A sheet of Ga8TeSe3S4 was studied in DFT (LDA) (remark: doubtful: it includes the strain energy of another functional's geometry), where its mixing energy relative to isostructural Ga2SeS and Ga2TeS sheets equals 3.021 meV atom⁻¹.